Calculated properties

Compound, Symmetry, System, Method, Remark, Result
"Ir(111), with a quarter layer of O in fcc hollows (2×2)", -, "Mo atom (bonded to 5 Cl, and to O of the surface) of intact adsorbed MoCl5, coverage 0.98 per nm²", PBEsol ΔSCF on r²SCAN+rVV10 geometries, "not checked against measurements; may be in another magnetic state; at best metastable, as a reacted form is lower; a bond of the surface opens; less sure for a transition metal in a compound", "core-level Mo 3d5/2 binding-energy shift (relative to Mo bonded to 6 C in gaseous hexacarbonylmolybdenum, after adding the adsorbate-free surface's work function) 0.37 eV"
Si0.5Ge0.5(100)(2×1) with two Cl per dimer (one on each atom), -, "etch step (*Ge)(*Si)SiCl2 + HCl(g) → (*Ge)SiCl3 + *SiH (HCl breaking the Si-Si back bond; once the site has reacted with 1 HCl), 1.22 nm² surface cell", HSE06-D3(BJ)//r²SCAN+rVV10, "includes the strain of a crowded layer; its k-points omit Γ, so the gap may be too wide; one random arrangement of the alloy", "calculated gap of the thin slab with its surface states (before the step) 1.94 eV; highest occupied level of the slab (before the step, relative to vacuum) -6.59 eV; lowest unoccupied level of the slab (before the step, relative to vacuum) -4.65 eV"
polar orthorhombic (Pca21) Hf0.25Zr0.75O2 with Ti on 6.25% of the cation sites, -, "stress-free, one quasi-random Zr23Hf7Ti2O64 cell", LDA, not checked against measurements, mean optical permittivity 5.56
otherwise clean InAs(111)B-2×2, -, "reaction C2H5* → C2H5(g) (desorption of a radical) at a surface As adatom, nothing adsorbed on one neighboring As, simulation cell of 1.92 nm²", r²SCAN+rVV10, not checked against measurements, desorption energy 0.84 eV
monoclinic (P21/c) ZrO2 with Ti on 12.5% of the cation sites, -, "clamped to the polar phase's (111) plane at -2% biaxial strain, in its own lowest orientation, one quasi-random Zr28Ti4O64 cell", r²SCAN+rVV10, not checked against measurements; the monoclinic phase is strongly distorted, energy relative to the polar Pca21 film -6.5 meV per formula unit
gallium(III) nitride, -, "pair made of Li at the Ga position and As at the N position (Li_Ga–As_N), q = -2", r2SCAN, such values missed their lab check, initial-state N 1s binding-energy shift from the perfect crystal (mean over 3 atoms 2.4 Å from the defect's centre) -1.94 eV; initial-state N 1s binding-energy shift from the perfect crystal (one atom 3.7 Å from the defect's centre) -0.68 eV
Ag-for-Ru substitution in amorphous Ru50Zr50, -, mean value over the sites sampled, PBEsol on r²SCAN geometries, not checked against measurements; a learned potential made the glass; sites were chosen for an easy hop of the host's atom, binding energy to a neighbouring Ru vacancy (positive if they attract) -0.01 eV; barrier to hop into a neighbouring Ru vacancy 0.75 eV
In-Zn-O in the amorphous phase (In:Zn at. ratio 1:1), -, "O atom (bonded to 3 In and 1 Zn; 3.43 Å from the defect) at interstitial H (charge +1; as a hydroxyl; nearest metals In at 2.4 Å, Zn at 2.4 Å, In at 2.7 Å, Zn at 2.7 Å and In at 2.7 Å)", r2SCAN, "not checked against measurements; a learned potential made the glass; without the cell's charged background, about 0.2 eV higher per unit of positive charge; with the core hole its sign may differ", initial-state O 1s binding-energy shift (relative to its element's mean in the defect-free film) -0.28 eV; initial-state O 1s binding-energy shift (relative to the same atom without the defect) -0.02 eV
aluminum nitride, -, "W at the Al position (W_Al), μ_tot(q = +3) = 0 μB, μ_tot(q = +2) = 1 μB", HSE06, such energies were too low in their lab check, vertical emission energy if radiative (electron capture at charge +3) 3.15 eV; vertical photoionization energy (electron release from charge +2) 4.77 eV; vertical emission energy if radiative (hole capture at charge +2) 0.82 eV; vertical photoionization energy (hole release from charge +3) 2.44 eV
formation of NH2* and H* from NH3* on the Ru(10-15) slab with Cp preadsorbed at a surface density of 1.8 nm⁻², -, surface cell area 1.69 nm², rev-vdW-DF2, this method missed its lab check on clean surfaces' barriers; any barrier to entering the layer is left out, energy of the transition state relative to the gas-phase reactant -0.21 eV
wurtzite-phase CdS (P6_3mc) with an In concentration of 5.5×10²⁰ cm⁻³ (2.78% of the Cd sites), -, "non-SOC calculation, ordered array of charge-neutral dopants, undoped r2SCAN+rVV10 cell parameters", TASK on r²SCAN geometries, the same calculation in HSE06 missed its lab check, calculated change in the band gap on doping (between the host-like band edges) -0.122 eV
dissociation of adsorbed N2H4 into adsorbed NH2NH and H on N(CH3)2-precovered Mo(110) (4.5 N(CH3)2 per nm²), -, surface cell area 1.12 nm², r²SCAN+rVV10//rev-vdW-DF2, "not checked against measurements; the layer rearranges into a higher form than its reference, and a lower one may exist", reaction energy (each species adsorbed separately) -1.38 eV
single interstitial Zn atom in a-HfO2, -, "ensemble mean over amorphous models, lowest-energy site in each", r2SCAN, "not checked against measurements; a learned potential made the glass; charge or spin leaves the guest in some cells; a charge between them is left out, as it didn't stay on the guest", transition level above valence band (+2/0) 3.26 eV
amorphous In-Zn oxide (In:Zn = 1:3), -, "Zn atom (neighbours O at 1.90, 1.98 and 1.98 Å; H at 1.67 Å; nearest metal Zn at 2.82 Å; 1.67 Å from the defect) at an O vacancy holding one H (charge +1; as H on metal; the missing O was bonded to 1 In and 3 Zn; nearest metals Zn at 1.8 Å, In at 2.1 Å, Zn at 2.5 Å, Zn at 2.6 Å and Zn at 2.9 Å)", r2SCAN, "not checked against measurements; a learned potential made the glass; without the cell's charged background, about 0.2 eV higher per unit of positive charge; with the core hole its sign may differ", initial-state Zn 1s binding-energy shift (relative to its element's mean in the defect-free film) 0.45 eV; initial-state Zn 1s binding-energy shift (relative to the same atom without the defect) 0.73 eV
N substituting for O near the SiO2/Al0.25Ga0.75N interfaces on both polar faces, -, "a-SiO2, 5.6 Å from interface 1 on metal-polar Al0.25Ga0.75N(0001), site with 2 Si neighbours", HSE06, one site in one model; this method missed its lab check, effective correlation energy U (charge 0) 2.12 eV
adsorbate-free Pt(111), -, "C atom (bonded to 3 F and C; C-F 1.33 to 1.35 Å, C-C 1.53 Å) of intact adsorbed hexafluoroacetylacetone (enol), surface coverage 0.94 nm⁻²", RPBE ΔSCF on r²SCAN+rVV10 geometries, not checked against measurements, "core-level C 1s binding-energy shift (relative to C bonded to 3 F and C in gaseous Hhfac, 1.32, 1.34, 1.35 and 1.54 Å from its heavy neighbours, after adding the adsorbate-free surface's work function) -2.10 eV"
gallium(III) arsenide, -, "Ag at the Ga position (Ag_Ga), μ_tot(q = -1) = 1 μB, μ_tot(q = -2) = 0 μB", DD-r²SCAN, "such barriers missed their lab check, and real ones can be far lower", classical capture barrier from the configuration-coordinate curves (electron capture at charge -1) 0.82 eV; Marcus capture barrier (electron capture at charge -1) 1.02 eV; Marcus capture barrier (hole capture at charge -2) 0.68 eV
a shorted capacitor of tetragonal (P4mm) BaTiO3 (001) between Pt(001) electrodes, -, "17 cation planes thick, ending in BaO, fcc Pt strained to fit the film, abrupt single-domain model, with Sr in place of all the outermost cations at its top interface, polarized away from the top interface, planes counted from the interface that the polarization points away from", r²SCAN+rVV10, not checked against measurements, out-of-plane polar cation-anion offset in cation plane 13 0.14 Å; out-of-plane polar cation-anion offset in cation plane 14 0.15 Å; out-of-plane polar cation-anion offset in cation plane 15 0.15 Å; out-of-plane polar cation-anion offset in cation plane 16 0.14 Å; out-of-plane polar cation-anion offset in cation plane 17 0.17 Å
the gas-phase dissociative electron attachment e⁻ + Mg(OH)(hfac) → Mg(OH)⁻ + hfac, -, hfac: hexafluoroacetylacetonato, PBE0-D3(BJ)//ωB97X-D3(BJ), not checked against measurements, thermochemical threshold energy at 0 K 4.13 eV
bixbyite In2O3, Ia-3, "Na on In's site, on the In site with 6 O neighbours at a mean 2.19 Å, net spin 1 μB at charge +1 and 0 μB at charge 0", DD-r²SCAN, "the same atoms are lower as another defect; the carrier changes its orbital on the way; the host also self-traps holes; such barriers missed their lab check, and real ones can be far lower", Marcus capture barrier (hole capture at charge 0) 0.00 eV
hexagonal La2O3, P-3m1, "Y on La's site next to interstitial O, in its lowest form at each charge", r2SCAN, not checked against measurements, "lowest principal value of the elastic dipole (positive if it expands the crystal) (charge -2, Fermi level at the valence band top) 10.1 eV; middle principal value of the elastic dipole (positive if it expands the crystal) (charge -2, Fermi level at the valence band top) 12.5 eV; highest principal value of the elastic dipole (positive if it expands the crystal) (charge -2, Fermi level at the valence band top) 16.2 eV"
β-Si3N4(0001) with NH2 and NH coverages of 6.0 and 6.0 nm⁻², -, "band of the antisymmetric Si-N stretch of NH bonded to two Si (3 modes per cell) at the reacting site before the step N-H* + HfI4 → N-HfI3* + HI, cell area 1.5 nm²", r²SCAN+rVV10, "such values missed their lab check in r2SCAN+rVV10; less sure, as it couples to atoms that were held", harmonic wavenumber (intensity-weighted mean) 951 cm-1
the transition state of the gas-phase protolysis Rh(C2H4)2(acac) + N2H4 → Rh(NH2NH)(C2H4)2 + Hacac, -, "singlet path; Hacac: acetylacetone (enol), acac: acetylacetonate", ωB97X-D3(BJ), -, magnitude of the imaginary frequency 93 cm-1; total Hirshfeld charge on the first reactant's atoms 0.10 e
Si, Fd-3m, "interstitial F at the perfect 60° dislocation, Burgers vector 1/2⟨110⟩, line along ⟨110⟩, glide plane (111), core structure: glide set, with a 5/7 ring and its core atoms paired along the line, one defect per 15.4 Å of line", r2SCAN, -, "distance from F to its nearest atom (at the core, charge +1) 1.83 Å; Löwdin charge of F (at the core, charge +1) -0.42 e; distance of its best site from the core's centre (charge +1) 3.1 Å; excess Voronoi volume of its best site in the clean core (charge +1) 7.3 %"
the gas-phase dissociation WF4Cl2 → WF4Cl + Cl, -, -, CCSD(T)//ωB97X-D3(BJ), not checked against measurements; some of this molecule's thresholds have a large triples correction, bond dissociation energy at 0 K 2.86 eV
reaction Ni(CH3CH(CH2)CH3)Cl* → Ni(CH3C(CH2)CH3)Cl* + H* on Al-terminated NiAl(100), -, -, RPBE//rev-vdW-DF2, this method puts whole depositions too far uphill; a bond is so stretched that an adsorbate may be little more than its pieces, reaction energy (each species adsorbed separately) -0.10 eV
CF2 adsorbate on the W-terminated face of bare WC(0001), -, "coverage 1.14 per nm², reacted: split into CF (on W) and F (on W), 1 C-F bond opened", r²SCAN+rVV10, this method missed its lab check; other products may be lower, reactive adsorption energy from the gas (negative if exothermic) -5.38 eV
elementary step CHCHCH* → C2H2* + CH* over Al/Cu-terminated η2-CuAl(001) with lattice axes ordered b < c < a, -, -, RPBE//rev-vdW-DF2, the surface itself rearranges, activation barrier from the adsorbed reactant 2.21 eV
InF3(01-12), -, "ligand transfer F* + SiCl(CH3)3 → Cl* + SiF(CH3)3, which hands Cl to a top In atom (originally bonded to 6 F), 1.17 nm² cell", rev-vdW-DF2//r²SCAN+rVV10, not checked against measurements, "adsorption energy before reaction (negative if bound) -0.37 eV; reaction energy (from the separated reactants to the separated products) -0.71 eV; reaction energy (from the separated reactants to the adsorbed products, before desorption) -1.16 eV; desorption energy of the gaseous product 0.45 eV"
In-Ga-O in the amorphous phase (In:Ga at. ratio 3:1), -, "O atom (bonded to 1 In and 2 Ga; 3.09 Å from the defect) at an O vacancy holding one H (charge -1; as H on metal; the missing O was bonded to 4 In; nearest metals In at 1.7 Å, In at 2.3 Å, In at 2.4 Å, In at 2.7 Å and In at 3.2 Å)", r2SCAN, "such values missed their lab check; a learned potential made the glass; it may ionize in a larger cell; metals trap two of the electrons, and in HSE06 such forms are almost never as stable as charge +1", quadrupole coupling C_Q of ¹⁷O 5.05 MHz; field-gradient asymmetry η 0.20
monoclinic gallium(III) oxide, -, "pair made of Si at the Ga position and Li at the Ga position (Si_Ga–Li_Ga), charge +1, spin 1, on the Ga site with 4 O at a mean 1.84 Å and the Ga site with 4 O at a mean 1.84 Å, about C1 symmetry, nucleus: Ga with 6 O at 1.93 to 2.07 Å, 2.03 Å from the atom with the most spin", r²SCAN on HSE06 geometries, the isotropic part lacks core polarization; in a test radical the isotropic part was over 25% off the all-electron value, isotropic ⁶⁹Ga hyperfine coupling a -33.1 MHz; axial ⁶⁹Ga hyperfine coupling b (A∥ = a + 2b) -0.54 MHz
wurtzite beryllia, -, "pair made of a Be vacancy and F at the O position (V_Be–F_O), ground-state structure at each charge state q", r2SCAN, not checked against measurements, "relaxation volume (charge -1, Fermi level at the valence band top) 3.3 Å³; relaxation volume (charge -1, Fermi level at the conduction band bottom) -4.6 Å³; slope of the formation energy with tensile biaxial strain in the (001) plane (charge -1, Fermi level at the valence band top) -137 meV/%; slope of the formation energy with tensile strain under uniaxial stress along [100] (charge -1, Fermi level at the valence band top, minimum over orientations) -56 meV/%; slope of the formation energy with tensile strain under uniaxial stress along [100] (charge -1, Fermi level at the valence band top, maximum over orientations) -49 meV/%"